Q: What does PBEsol give for rhombohedral AlAs3Ga4Sb2(11-20) surface [R3m] (d_slab = 8.3 Å)?
A: The surface energy is 0.57 J m-2.

Task: estimate the HISS result for orthorhombic Co2Mg3Y2(100) surface [Cmmm] (d_slab = 3.7 Å) (remark: doubtful: it includes the strain energy of another functional's geometry).
Answer: surface energy 0.67 J m-2

Q: What does LDA give for orthorhombic Ag5SSe2(100) surface [Imm2] (d_slab = 8.8 Å) (remark: doubtful: it includes the strain energy of another functional's geometry)?
A: The surface energy is 0.38 J m-2.

Q: What does HSE06 give for cubic CuMgNiSc(110) surface [F-43m] (d_slab = 4.4 Å) (remark: doubtful: it includes the strain energy of another functional's geometry)?
A: The surface energy is 1.21 J m-2.

Task: estimate the r2SCAN result for hexagonal AgGeSc(10-10) surface [P-62m] (d_slab = 13.8 Å).
Answer: surface energy 1.43 J m-2

Task: estimate the BEEF-vdW result for orthorhombic CrTa5(010) surface [Cmmm] (d_slab = 13.6 Å) (remark: doubtful: it includes the strain energy of another functional's geometry).
Answer: surface energy 2.54 J m-2

Q: What does PBEsol give for monoclinic AuSe3SrY(010) surface [P21/m] (d_slab = 6.1 Å)?
A: The surface energy is 0.83 J m-2.

Task: estimate the SevenNet-0 (machine-learned potential) result for the (10-10) face of trigonal dihafnium nitride (Hf2N) [P-3m1] (d_slab = 16.7 Å).
Answer: surface energy 2.00 J m-2

Task: estimate the HSE06 result for tetragonal AlSc2Y(110) surface [P4mm] (d_slab = 9.4 Å) (remark: doubtful: it includes the strain energy of another functional's geometry).
Answer: surface energy 1.06 J m-2

Task: estimate the HSE06 result for the (11-20) surface of In4PSb3 [R3m] (11.2 Å film) (remark: doubtful: it includes the strain energy of another functional's geometry).
Answer: surface energy 0.40 J m-2

Task: estimate the PET-MAD-S 1.6 (machine-learned potential) result for rhombohedral Al3As4Ga2P(11-20) surface [R3m] (d_slab = 4.0 Å).
Answer: surface energy 0.65 J m-2

Task: estimate the HSE06 result for orthorhombic CoSiZr2(010) surface [Pmc21] (d_slab = 5.3 Å) (remark: doubtful: it includes the strain energy of another functional's geometry).
Answer: surface energy 2.26 J m-2